Simulation summary

Within DFT (r2SCAN), YRhSn<sub>3</sub> in I4mm, No. 107 is found to have an electrons per atom (filled shells, Sn 5p) of 2.6 and a band centre from the Fermi level (filled shells, Sn 5p) of -3.49 eV.